First-principles data

## ZrW2MoN4 (space group P2/m, no. 10), -1% isotropic strain within the (001) plane
DFT-PBEsol results
lattice parameter a: 4.930 Å
lattice parameter b: 2.854 Å
c lattice constant: 5.801 Å
D_calc: 12.43 g/cm^3
nearest-neighbor distance averaged over all atoms: 2.167 Å
minimum first-shell coordination distance d_min of Zr: 2.229 Å

## CaCdGeP2 (space group P63mc, no. 186), uniaxially strained by +2% along [11-20], zero transverse strain
DFT-HSE06 results
calculated E_gap: 0.39 eV

## ScCu3In2O6 (space group C2/m, no. 12), -1.2% isotropic strain within the (001) plane
vdW-DF-cx results
calculated E_gap: 1.01 eV

## magnesium titanate (space group I4/mcm, no. 140)
SevenNet-0 (machine-learned potential) results
ΔH_f: -2.74 eV per atom
experiment: MgTiO3 (R-3): formation enthalpy -1573.6 kJ/mol, or -3.2619 eV/atom

## spinel magnesium gallate (space group Fd-3m, no. 227), P = 10 GPa
CHGNet 0.3.0 (machine-learned potential) results
mean atomic volume: 10.2 Å^3/atom

## copper nitride (space group Pm-3m, no. 221), -2.4% axial strain in the [001] direction
DFT-HSE06 results
calculated E_gap: 0.80 eV
experiment: unstrained Cu3N (Pm-3m): band gap 1.75 eV

## Pb5Ge7 (space group P3, no. 143)
DFT (LDA) results
remark: without LO-TO splitting
highest phonon wavenumber at q = 0 (without LO–TO splitting): 247 1/cm

## Ge2Si3C5 (space group P3m1)
LAK results
remark: doubtful: it includes the strain energy of another functional's geometry
ΔH_f: -0.02 eV per atom

## Pd3Cu (space group Pmmm, no. 47)
PET-OMat-S (machine-learned potential) results
isotropic shear modulus μ (Hill approximation): 44.44 GPa
Young's modulus E in the Hill approximation: 121.7 GPa
ν_VRH: 0.370
longitudinal acoustic velocity (polycrystalline average): 4.432 km s⁻¹
isotropic aggregate V_S: 2.016 km s⁻¹
θ_D from elastic constants: 277.3 K

## 2H-silicon carbide (space group P63mc, no. 186), -1% isotropic strain within the (0001) plane
DFT-PBE results
calculated E_gap: 2.18 eV
experiment: unstrained SiC (2H, P63mc): band gap 3.2 eV

## Ti3CN2 (space group P-3m1), +0.5% biaxial strain in the (0001) plane
GFN1-xTB (tight binding) results
E_strain: 0.709 meV per atom
average in-plane normal stress (+ tensile, − compressive): 2.132 GPa

## AgH2N (space group P42/ncm, no. 138)
optB88-vdW results
ΔH_f: 0.10 eV per atom

## ZrMoN2 (space group P-3m1, no. 164)
DFT-PBE results
ΔH_f: -0.84 eV per atom

## CsCr2O6 (space group Fd-3m, no. 227), in the CsMo2O6 lattice
DFT-PBE results
magnetic moment per atom: 0.11 μB/atom

## Ni2Al (space group P-3m1), +3% uniaxial strain along [11-20]
r2SCAN+rVV10 results
mean atomic volume: 11.2 Å^3/atom

## vanadium dioxide (space group Fm-3m, no. 225)
SCAN results
remark: doubtful: it includes the strain energy of another functional's geometry
ΔH_f: -2.36 eV per atom
experiment: V2O4 (α, P21/c): formation enthalpy -341.1 kcal/mol (298 K)

## PbSb2S2Te2 (space group R3m, no. 160)
rev-vdW-DF2 results
mean atomic volume: 28.0 Å^3/atom

## Cu6InAuS4 (space group R-3)
DFT-r2SCAN results
remark: doubtful: it includes the strain energy of another functional's geometry
ΔH_f: 0.00 eV per atom

## Ti2Fe3Ga (space group P63/mmc, no. 194)
PET-OMat-S (machine-learned potential) results
isotropic shear modulus μ (Hill approximation): 68.72 GPa
Young's modulus E in the Hill approximation: 180.5 GPa
elastic stiffness constant C11: 285.7 GPa
elastic stiffness constant C12: 89.45 GPa
elastic stiffness constant C13: 104.3 GPa
elastic stiffness constant C33: 281.7 GPa

## La2ScRuO6 (space group P4/mmm, no. 123)
SevenNet-l3i5 (machine-learned potential) results
mean atomic volume: 13.1 Å^3/atom

## Rb6Cl5Br (space group Cmmm, no. 65)
PET-OMAD-S (machine-learned potential) results
remark: without LO-TO splitting
highest phonon wavenumber at q = 0 (without LO–TO splitting): 157 1/cm

## Sc3Al2N5 (space group C2/m), +1.5% uniaxial strain along [100]
PET-OMAD-S (machine-learned potential) results
E_strain: 2.957 meV per atom
longitudinal stress in uniaxial tension (+) or compression (−): 6.285 GPa

## Ag2Al3 (space group P-3m1, no. 164)
EAM (force field) results
mean atomic volume: 19.3 Å^3/atom

## Cs3AuTe (space group P63/mmc, no. 194), P = 1 GPa
PET-OMat-S (machine-learned potential) results
mean atomic volume: 57.1 Å^3/atom

## Mg4SiGe (space group R-3m), +1.6% biaxial strain in the (0001) plane
DFT-PBE results
mean atomic volume: 22.3 Å^3/atom

## RuO2 (space group P42/mnm), -1.2% biaxial strain in the (001) plane
DFT-PBE results
mean density of states in a window of roughly ±0.2 eV centred on E_F: 0.535 states/eV per atom

## W2Se3Te (space group P3m1)
rev-vdW-DF2 results
lattice parameter a: 3.359 Å
c lattice constant: 13.35 Å
D_calc: 9.323 g/cm^3
nearest-neighbor distance averaged over all atoms: 2.581 Å
minimum first-shell coordination distance d_min of Te: 2.719 Å
d_max from Te to its first coordination shell: 2.719 Å

## Mn3Rh2Al3 (space group P-6m2, no. 187)
DFT-PBE results
mean atomic volume: 15.3 Å^3/atom

## GaAlN2 (space group R-3m, no. 166)
PET-OMat-S (machine-learned potential) results
ΔH_f: -0.64 eV per atom

## SnGeTe2 (space group Cm)
DFT-PBE results
mean atomic volume: 31.1 Å^3/atom

## Al2SeS (space group P63mc, no. 186)
PBE+D4 results
energy relative to the ordered P-3m1 structure: 0.214 meV per atom

## Ba2VNbO6 (space group P4/mmm, no. 123)
DFT-PBE results
mean density of states in a window of roughly ±0.2 eV centred on E_F: 0.287 states/eV per atom
spin polarisation of the electronic states near the Fermi level: 46.17 %